Simulation summary

formula, system, functional, remark, result
a-HfO2 with an OH site density of 6.7 sites/nm², "reaction MoCl5 → MoCl4* + Cl* at a full inhibitor layer of trimethoxy(propyl)silane (bound by Si(nPr)(OMe)3 + H* → SiC5H13O2* + CH4O; 2.5 per nm²), 1.19 nm² cell, gas at 10 Pa", transition-state theory on r²SCAN+rVV10, "not checked against measurements; from a constrained structure, not a true saddle; one patch of a glass that a learned potential made; with estimated vibrations", Arrhenius activation energy of the reaction from the adsorbed state (400 °C) 1.29 eV; log10 of the prefactor of the reaction from the adsorbed state in s⁻¹ (400 °C) 10.7; log10 of the rate constant of the reaction from the adsorbed state in s⁻¹ (400 °C) 1.0; log10 of the reaction probability per collision (400 °C) -11.7
clean cobalt (0001) surface, "reaction C2H3O2* + H2 → AcOH + H* at a full inhibitor layer of acetic acid (bound by AcOH → C2H3O2* + ½ H2; 6.8 per nm²), 1.47 nm² cell", RPBE//r²SCAN+rVV10, r2SCAN+rVV10 missed its lab check on layers' densities and losses; other bonds change too, reaction energy (from the separated reactants to the separated products) -1.14 eV; desorption energy of the gaseous product -1.12 eV
tungsten (110) surface with an ordered (2×1) oxygen adlayer in three-fold hollows at half-monolayer coverage, "reaction [C4H9S]* + MoCl5 → Cl* + [C4H9S]MoCl4* at a full inhibitor layer of butanethiol (bound by BuSH → C4H9S* + ½ H2; 5.3 per nm²), less one molecule per cell,, 1.70 nm² cell, gas at 10 Pa", transition-state theory on r²SCAN+rVV10, "not checked against measurements; each molecule is taken to wait as the bound ion; from a constrained structure, not a true saddle; the adsorbed precursor is ionized, so this holds only at about one per cell; the product can fall back, so it assumes a further step that takes 1 s; the reference layer relaxed to a lower form; the top may be a constrained point on the way into the layer; with estimated vibrations", "log10 of the net rate per site in s⁻¹, ignoring competing reactions (250 °C) -1.2; log10 of the net rate per site in s⁻¹, ignoring competing reactions (400 °C) -1.4; log10 of the net rate per site in s⁻¹, ignoring competing reactions (550 °C) -3.3"
"Si(100)-2×1:Cl, with a single Cl on every dimer atom", "Si3H8 adsorbed, 1.18 nm² cell", transition-state theory on optB88-vdW//r²SCAN+rVV10, not checked against measurements, log10 of the rate constant of molecular desorption in s⁻¹ (150 °C) 11.9; log10 of the rate constant of molecular desorption in s⁻¹ (250 °C) 12.7
bare Cu(111), "HfCl4 adsorbed on a full inhibitor layer of 1-hexene (bound by BuCHCH2 → C6H11* + ½ H2; 2.7 per nm²), less one molecule per cell,, 1.48 nm² cell", transition-state theory on rev-vdW-DF2//r²SCAN+rVV10, "not checked against measurements; the inhibitors move aside, over an unknown barrier; with estimated vibrations", Arrhenius activation energy of molecular desorption (250 °C) 1.10 eV; log10 of the rate constant of molecular desorption in s⁻¹ (150 °C) 3.7; log10 of the rate constant of molecular desorption in s⁻¹ (250 °C) 6.2; log10 of the rate constant of molecular desorption in s⁻¹ (350 °C) 7.9
amorphous SiO2 with 4.1 OH per nm², "reaction O-H* + Ru(tmm)(CO)3 → O-Ru(CO)3(tmm·H)* (Ru(tmm)(CO)3 = tricarbonyl(trimethylenemethane)ruthenium) at a full inhibitor layer of (dimethylamino)dimethyl(octyl)silane (bound by SiMe2(nOct)(NMe2) + H* → SiC10H23* + C2H7N; 2.8 per nm²), less one molecule per cell,, 1.45 nm² cell", ωB97M-V//r²SCAN+rVV10, not checked against measurements; one patch of a glass that a learned potential made; the reference layer relaxed to a lower form; the slab has a lower form, "transition-state energy (relative to the separated reactants) 0.89 eV; activation barrier (from the adsorbed state) 1.67 eV; shift of the transition-state energy by the inhibitor (inhibited less uninhibited surface, each at its best site) 0.76 eV; reaction energy (from the separated reactants to the adsorbed products) -0.52 eV"
clean molybdenum (110) surface, "reaction [C4H12O3Si]* + Mo(CO)6 → [C4H12O3Si]Mo(CO)5* + CO at a full inhibitor layer of butyltrihydroxysilane (bound by Si(nBu)(OH)3 → SiC4H11O3* + ½ H2; 5.2 per nm²), 1.54 nm² cell, gas at 10 Pa", transition-state theory on r²SCAN+rVV10, "not checked against measurements; from a constrained structure, not a true saddle; the final products' energy is unknown; the reference layer relaxed to a lower form; with estimated vibrations", "log10 of the net rate per site in s⁻¹, ignoring competing reactions (150 °C) -56.2; log10 of the net rate per site in s⁻¹, ignoring competing reactions (250 °C) -46.1; log10 of the net rate per site in s⁻¹, ignoring competing reactions (350 °C) -39.3"
bare TiN(100), "WCl5 adsorbed on a full inhibitor layer of bis(dimethylamino)dimethylsilane (bound by SiMe2(NMe2)2 → SiC4H12N* + C2H6N*; 1.1 per nm²), 1.78 nm² cell", transition-state theory on r²SCAN+rVV10, not checked against measurements; with estimated vibrations, Arrhenius activation energy of molecular desorption (400 °C) 3.23 eV; log10 of the prefactor of molecular desorption in s⁻¹ (400 °C) 18.7; log10 of the rate constant of molecular desorption in s⁻¹ (250 °C) -12.5; log10 of the rate constant of molecular desorption in s⁻¹ (400 °C) -5.5; log10 of the rate constant of molecular desorption in s⁻¹ (550 °C) -1.1
bare Pt(111), "reaction Ru(tmm)(CO)3 → C7H5O3Ru* + H* (by C-H scission; Ru(tmm)(CO)3 = tricarbonyl(trimethylenemethane)ruthenium) at a full inhibitor layer of butylphosphonic acid (bound by BuPO3H2 → PC4H10O3* + ½ H2; 4.8 per nm²), less one molecule per cell,, 1.67 nm² cell, gas at 10 Pa", transition-state theory on r²SCAN+rVV10, not checked against measurements; an unconfirmed saddle; the reference layer relaxed to a lower form; with estimated vibrations, Arrhenius activation energy of the reaction from the adsorbed state (250 °C) 1.08 eV; log10 of the prefactor of the reaction from the adsorbed state in s⁻¹ (250 °C) 11.8; log10 of the rate constant of the reaction from the adsorbed state in s⁻¹ (250 °C) 1.4; log10 of the reverse rate constant in s⁻¹ (250 °C) -7.6; log10 of the reaction probability per collision (250 °C) -9.9
clean ruthenium (0001) surface, "reaction Ta(NtBu)(NMe2)3 → Ta(NtBu)(NMe2)2* + NMe2* (Ta(NtBu)(NMe2)3 = (tert-butylimido)tris(dimethylamido)tantalum) at a full inhibitor layer of butanethiol (bound by BuSH → C4H9S* + ½ H2; 5.7 per nm²), 1.57 nm² cell, gas at 10 Pa", transition-state theory on optB88-vdW//r²SCAN+rVV10, "not checked against measurements; a surface atom is drawn up, over an unknown barrier; from a constrained structure, not a true saddle; with estimated vibrations", log10 of the rate constant of the reaction from the adsorbed state in s⁻¹ (250 °C) -58.8
a-Al2O3 with an OH site density of 7.2 sites/nm², "reaction O-H* + InCp → O-In* + CpH (InCp = (cyclopentadienyl)indium) at a full inhibitor layer of aniline (bound by aniline + OH* → C6H6N* + H2O; 4.5 per nm²), 1.11 nm² cell", HSE06-D3(BJ)//r²SCAN+rVV10, not checked against measurements; one patch of a glass that a learned potential made; the slab has a lower form, "transition-state energy (relative to the separated reactants) 1.69 eV; activation barrier (from the adsorbed state) 2.04 eV; shift of the transition-state energy by the inhibitor (inhibited less uninhibited surface, each at its best site) 1.83 eV; reaction energy (from the separated reactants to the adsorbed products) 0.02 eV; reaction energy (from the separated reactants to the separated products) 0.36 eV"
"amorphous Si3N4 with 4.3 NH2 and 4.3 NH per nm², carrying the product of Ru(PhEt)(Et-chd) → Ru(PhEt)* + Et-chd", "reaction Ru(PhEt)* + H2 → Ru(PhEt)(H2) (which leaves the surface, with the co-reactant's H-H bond parted), 1.16 nm² cell, gas at 10 Pa", transition-state theory on optB88-vdW//r²SCAN+rVV10, not checked against measurements; a higher saddle may lie on the way; a lower path may exist; a spin crossing wasn't calculated; an upper limit; its edge-sharing tetrahedra may be unusually reactive; its electronic state is in doubt; one patch of a glass that a learned potential made; the precursor's own reaction is doubtful; the reference surface relaxed to a lower form; the slab has a lower form; the surface rearranged as it relaxed, log10 of the reverse rate constant in s⁻¹ (250 °C) 6.9; log10 of the reaction probability per collision (250 °C) -5.7
"amorphous MoO3 surface bearing 4.1 OH groups per square nanometer, a model of the native oxide on Mo metal", "reaction O-H* + MoO2Cl2 → O-MoO2Cl* + HCl at a full inhibitor layer of pyridine (bound by pyridine → C5H4N* + H*; 2.0 per nm²), 1.46 nm² cell", r²SCAN+rVV10, "not checked against measurements; a structure isn't fully relaxed; from a constrained structure, not a true saddle; its electronic state is in doubt; one patch of a glass that a learned potential made", activation barrier (from the adsorbed state) 0.94 eV